Simulation summary

Within HSEsol, Ca2ScRuO6 (Fm-3m) (remark: not the ground state) is found to have an elastic constant C11 of 379.9 GPa, an elastic constant C12 of 88.02 GPa, an elastic constant C44 of -8.95 GPa and a largest on-site spin moment of 1.794 Bohr magnetons.